Crystal	Space group	Method	Remark	Energy of formation [eV per atom]
BiSb$_3$S$_2$Se$_2$Te$_2$	Cm	PET-MAD-S 1.6 (machine-learned potential)	doubtful: it includes the strain energy of another functional's geometry	-0.27